Formula; Symmetry; Case; Method; Remark; Result
Al; -; (110) film, thickness: approx. 7 Å; DFT-PBE; -; DOS within ~0.2 eV of E_F 0.393 states/eV per atom
MgAl2; P-3m1; (11-20) surface, 4.4 Å film; vdW-DF-C09; doubtful; DOS within ~0.2 eV of E_F 0.513 states/eV per atom
SnBi; -; (001) film, ca. 10 Å thick, outermost tin exchanged for gallium; DFT-r2SCAN; -; DOS within ~0.2 eV of E_F 0.446 states/eV per atom
WIrO4; Cmmm, #65; -; DFT-PBE; -; DOS within ~0.2 eV of E_F 0.270 states/eV per atom
Cu6Zn; C2/m, #12; (1 0 0) slab, 5.1 Å slab; DFT-PBEsol; doubtful; DOS within ~0.2 eV of E_F 0.317 states/eV per atom
rock-salt ZrC; Fm-3m; (001) surface, 14.0 Å film; rVV10; -; DOS within ~0.2 eV of E_F 0.135 states/eV per atom
orthorhombic PdGe; -; (0 0 1) slab, 12.4 Å slab; DFT-PBEsol; -; DOS within ~0.2 eV of E_F 0.464 states/eV per atom
TaWMo; Fmm2; (100) surface, 7.9 Å film; DFT (LDA); -; DOS within ~0.2 eV of E_F 0.973 states/eV per atom
Nb2W; Fmmm, #69; (0 0 1) slab, 13.7 Å slab; DFT-PBEsol; -; DOS within ~0.2 eV of E_F 0.917 states/eV per atom
omega-phase Ti; -; (10-10) slab, 10.6 Å slab; WC; -; DOS within ~0.2 eV of E_F 1.323 states/eV per atom
ScSe; -; (001) film, ca. 8 Å thick, outermost scandium exchanged for lead; DFT-r2SCAN; -; DOS within ~0.2 eV of E_F 0.518 states/eV per atom
CoCuSn2; P-3m1, #164; (10-10) slab, 3.4 Å slab; RPBE; doubtful; DOS within ~0.2 eV of E_F 1.141 states/eV per atom
MgZn2-type CaLi2; -; (10-10) slab, 5.3 Å slab; DFT-r2SCAN; -; DOS within ~0.2 eV of E_F 0.735 states/eV per atom
RuIrGe2; Pmn21, #31; (0 1 0) slab, 11.8 Å slab; DFT-PBEsol; -; DOS within ~0.2 eV of E_F 0.567 states/eV per atom
WMo; Cmmm; (010) surface, 4.4 Å film; DFT (LDA); -; DOS within ~0.2 eV of E_F 1.068 states/eV per atom
Ni2GeSi; Pmc21, #26; (0 1 0) slab, 17.0 Å slab; DFT-PBEsol; -; DOS within ~0.2 eV of E_F 0.426 states/eV per atom
TaNbC2; P-6m2; (11-20) surface, 9.1 Å film; DFT-PBEsol; -; DOS within ~0.2 eV of E_F 0.569 states/eV per atom
MgPdO2; R-3m, #166; -; DFT-PBEsol; -; "DOS within ~0.2 eV of E_F 1.293 states/eV per atom; average v_F 1.586 10⁵ m/s"
RuCoGeSi; P21, #4; (0 0 1) slab, 4.7 Å slab; DFT-PBEsol; -; "DOS within ~0.2 eV of E_F 0.917 states/eV per atom; spin polarisation of the electronic states near the Fermi level -21.97 %; maximum spin magnetic moment on a single atom 0.763 μB"
SrSnP; -; (100) film, around 9 Å in thickness, indices relative to the ordered structure's axes, outermost Sn exchanged for Ga; DFT-r2SCAN; doubtful; DOS within ~0.2 eV of E_F 0.260 states/eV per atom
Au3Cu; Pm-3m; (111) surface, 11.5 Å film; PBE+D3; doubtful: the k-mesh, or the interpolation on it, may be too coarse; DOS within ~0.2 eV of E_F 0.411 states/eV per atom
B1 ScP; -; -; DFT (LDA); -; DOS within ~0.2 eV of E_F 0.130 states/eV per atom
HfTa2Si6; C222, #21; (0 0 1) slab, 6.6 Å slab; WC; -; DOS within ~0.2 eV of E_F 0.926 states/eV per atom
NbW; Cmme, #67; (0 1 0) slab, 4.6 Å slab; DFT-PBEsol; -; DOS within ~0.2 eV of E_F 1.198 states/eV per atom